compound  case  method  remark  result
amorphous SiO2 with 4.1 OH per nm²  reaction C5H15N2Si* + H* → CH4 + C4H12N2Si* at a full inhibitor layer of tris(dimethylamino)(methyl)silane (bound by SiMe(NMe2)3 + H* → SiC5H15N2* + C2H7N; 1.4 per nm²), 1.45 nm² cell  optB88-vdW//r2SCAN+rVV10  r2SCAN+rVV10 missed its lab check on layers' densities and losses; one patch of a glass that a learned potential made; the slab has a lower form  reaction energy (to the adsorbed products) -0.33 eV; reaction energy (to the separated products) -0.09 eV; desorption energy of the gaseous product 0.24 eV
O_i in amorphous InGaZnO4 generated with a cooling rate of 270 K/ps  peroxide configuration when the defect charge is 0, one O coordinated by two Zn (1.94, 1.98 Å), the other by Zn (1.93 Å) and In (2.15 Å)  DD-PBE0  a learned potential made the glass; not checked against measurements, and a related check on crystals missed; a single hole may be bound too weakly; one site in one model  effective correlation energy U -0.06 eV
1,3-cyclohexadiene overlayer on iridium(111)  1.61 nm² cell, chd: 1,3-cyclohexadiene  rev-vdW-DF2  not checked against measurements  mean adsorption energy per adsorbate (negative if bound) (0.6 per nm²) -2.58 eV; mean adsorption energy per adsorbate (negative if bound) (1.2 per nm²) -2.50 eV; mean adsorption energy per adsorbate (negative if bound) (1.9 per nm²) -2.43 eV; mean adsorption energy per adsorbate (negative if bound) (2.5 per nm²) -2.37 eV
SiH3OH_ads → SiH2OH_ads + H_ads on silicon-terminated Mo5Si3(110)  -  optB88-vdW//rev-vdW-DF2  the same calculation in rev-vdW-DF2 missed its lab check; only an estimate, as no saddle converged  activation barrier from the adsorbed reactant 0.27 eV; energy of the transition state relative to the gas-phase reactant -0.97 eV
otherwise H-covered Ge(001)-2×1  reaction Cl* + H* → HCl(g) (recombinative desorption) at the two atoms of one dimer (Ge-Cl and Si-H), 2.56 nm² cell  transition-state theory on rev-vdW-DF2//r2SCAN+rVV10  r2SCAN+rVV10 missed its lab check on barriers; the products lie above the transition state; the saddle may be that of another motion  log10 of the rate constant of crossing the barrier in s⁻¹ (300 °C) -3.1; log10 of the rate constant of crossing the barrier in s⁻¹ (400 °C) -0.5; log10 of the rate constant of crossing the barrier in s⁻¹ (500 °C) 1.5
Σ75 (7-51)[11-2] symmetric tilt grain boundary in fcc Rh  -  r²SCAN  this method missed its lab check  grain boundary energy 1.392 J/m²; excess volume per area 0.27 Å
Ta(CH3O) adsorbed on Al-terminated Al3Ta(110)  -  rev-vdW-DF2  -  shortest bond from adsorbate Ta to surface Al 2.67 Å; C-H bond length within the adsorbate 1.10 Å; Ta-O bond length within the adsorbate 1.86 Å; C-O bond length within the adsorbate 1.41 Å
benzaldehyde adsorbed on amorphous Al2O3 with 7.2 OH per nm²  molecularly adsorbed at 0.90 per nm²  HSE06-D3//r2SCAN+rVV10  not checked against measurements; one small patch, and a learned potential made the glass; the surface is metastable, as it has a lower form  adsorption energy (negative if bound) -1.21 eV
gaseous Rh(Me-amd)2⁺  singlet, cation of: bis(N,N'-dimethylacetamidinato)rhodium  ωB97M-V//ωB97X-D3(BJ)  a ground state's spin is unsure; spin-contaminated  electronic energy of the triplet relative to the singlet 0.03 eV
Si-C bond oxidation by H2SO5(aq) (low-k organosilicate, cluster model SiF3-CH3)  1 mol dm⁻³ preassociated etchant, 3 further water molecules treated explicitly, oxidation in more than one elementary step  PBE0-D3(BJ)/SMD//B3LYP-D4  this method missed its lab check; in ωB97M-V/SMD it lies below a neighboring minimum, so is no barrier from that side  Gibbs energy of the first transition state relative to the separated reactants (Si-O forms and H transfer, 25 °C) 71.7 kJ/mol
Si(001)-(2×1) with SB steps having rebonded edges and H passivation away from the reaction site  reaction AsH3(g) → AsH2* + H* (dissociative adsorption) at the two atoms of the upper terrace's last dimer (bare Si and bare Si), 4.73 nm² surface cell  RPBE//r2SCAN+rVV10  r2SCAN+rVV10 missed its lab check on barriers  activation barrier (from the adsorbed state) 0.43 eV; transition-state energy (relative to the separated reactants) 0.16 eV; reverse barrier 2.16 eV
the reaction Mo(NH)Cl2* → MoCl2* + NH* on Mo/N-terminated β-Mo2N(001)  -  rev-vdW-DF2  this method missed its lab check  activation barrier from the adsorbed reactant 1.03 eV
zinc-blende InAs  substitutional Er on the In site, neutral, 1e20 defects/cm³  PBEsol (partly with r2SCAN force constants) + T-matrix and Boltzmann transport  the same calculation in r2SCAN missed its lab check; the host's gap nearly or wholly closes in this functional  lattice thermal conductivity at 200 K 15.9 W/(m K); lattice thermal conductivity at 400 K 8.69 W/(m K); lattice thermal conductivity at 600 K 5.87 W/(m K)
gas-phase reaction InH2Cl⁻ → InH2 + Cl⁻  -  ωB97M-V//ωB97X-D3(BJ)  not checked against measurements  dissociation energy at 0 K 1.68 eV
amorphous In-Ga-Zn oxide (In:Ga:Zn = 5:1:3)  O atom (bonded to 3 In; 3.07 Å from the defect) at an O vacancy holding two H (charge 0; as two H on metals; the missing O was bonded to 3 In and 1 Zn; nearest metals In at 2.0 Å, In at 2.5 Å, Zn at 2.5 Å, In at 2.7 Å and In at 2.8 Å)  LAK on r2SCAN geometries  such values missed their lab check; a learned potential made the glass; includes a lasting rearrangement of the glass  quadrupole coupling C_Q of ¹⁷O 5.53 MHz
the reaction CH3C(O)2CHC(CH3)O* → CH3C(O)2CHC(CH2)O* + H* on Ru(10-15)  -  optB88-vdW//rev-vdW-DF2  not checked against measurements  reaction energy (each species adsorbed separately) -0.63 eV
the Σ5 (210)[001] symmetric tilt grain boundary in fcc Al  -  PBEsol  the same calculation in r2SCAN missed its lab check  grain boundary energy 0.570 J/m²
Se–Ag pair (neutral atoms, isolated)  classical trajectories on the repulsive branch of the lowest potential curve found, at the stated c.m. energy  scalar-relativistic CCSD(T)  not checked against measurements  momentum-transfer cross section (at 100 eV) 4.50 Å²; momentum-transfer cross section (at 300 eV) 2.94 Å²; momentum-transfer cross section (at 1000 eV) 1.64 Å²; momentum-transfer cross section (at 3000 eV) 0.857 Å²
L12 Pt3Al  relaxed using the r2SCAN functional  r2SCAN + spin-orbit coupling + Boltzmann transport with a constant mean free path  the same calculation in r2SCAN missed its lab check; the lattice has imaginary phonons at 295 K in one or more functionals  ordinary weak-field Hall coefficient at 295 K (negative if electron-like) 2.17 ×10⁻¹⁰ m³/C
amorphous Ga2O3  O atom (bonded to 3 Ga; 3.98 Å from the defect) at an O vacancy holding two H (charge 0; as two H on metals; the missing O was bonded to 3 Ga; nearest metals Ga at 1.7 Å, Ga at 1.9 Å, Ga at 2.1 Å, Ga at 2.9 Å and Ga at 3.2 Å)  LAK on r2SCAN geometries  such values missed their lab check; a learned potential made the glass  quadrupole coupling C_Q of ¹⁷O 4.15 MHz
amorphous In-Ga-Zn oxide (In:Ga:Zn = 1:3:2)  O atom (bonded to 1 In, 1 Ga and 2 Zn; 3.34 Å from the defect) at an O vacancy (charge 0; the missing O was bonded to 1 In, 1 Ga and 1 Zn; nearest metals Ga at 1.4 Å, Zn at 1.6 Å, In at 2.4 Å, Ga at 3.1 Å and In at 3.4 Å)  HSE06 on r2SCAN geometries  such values missed their lab check; a learned potential made the glass  quadrupole coupling C_Q of ¹⁷O -2.78 MHz
Si–Si bond breaking by F⁻ attack on Si(SiH3)2(OH)-SiH3 in water (cluster model for Si)  extra explicit waters: 6, etchant: 1 M, mechanism: associative  LC-ωPBE-D3(BJ)/SMD//B3LYP-D4  this method missed its lab check  Gibbs energy of the reactant complex relative to the separated reactants (25 °C) 16.9 kJ/mol; Gibbs energy of the first transition state relative to the separated reactants (Si-F forms, 25 °C) 55.3 kJ/mol; Gibbs energy of the first intermediate relative to the separated reactants (adduct, 25 °C) 41.7 kJ/mol; Gibbs energy of the second intermediate relative to the separated reactants (with the bond broken and a new group on the center, 25 °C) 74.4 kJ/mol; Gibbs energy of the product complex relative to the separated reactants (25 °C) -54.4 kJ/mol
amorphous Ta2O5 with 4.7 OH per nm²  reaction O-[C4H12NSi]* + HfCl4 → O-HfCl3* + [C4H12NSi]Cl at a full inhibitor layer of bis(dimethylamino)dimethylsilane (bound by SiMe2(NMe2)2 + H* → SiC4H12N* + C2H7N; 3.1 per nm²), 1.27 nm² cell  optB88-vdW//r2SCAN+rVV10  not checked against measurements; one patch of a glass that a learned potential made; the slab has a lower form  transition-state energy (relative to the separated reactants) 1.26 eV; activation barrier (from the adsorbed state) 1.85 eV; reaction energy (from the separated reactants to the adsorbed products) -0.02 eV; reaction energy (from the separated reactants to the separated products) 0.09 eV
Na–I pair (neutral atoms, isolated)  lowest state found, E_int/Vnn, with Vnn the nuclear repulsion energy  scalar-relativistic r2SCAN  not checked against measurements  screening function (0.2 Å apart) 0.246; screening function (0.25 Å apart) 0.190; screening function (0.3 Å apart) 0.151; screening function (0.35 Å apart) 0.123; screening function (0.4 Å apart) 0.100; screening function (0.45 Å apart) 0.0814